DFT results

Task: estimate the RPBE//PBE0-D3(BJ) result for the gas-phase reaction WF5 → WF4 + F.
Answer: reaction enthalpy at 298 K 447.9 kJ/mol